Simulation summary

* NbRuAs in Pnma: r2SCAN magnetic moment per atom 0.00 μ_B/atom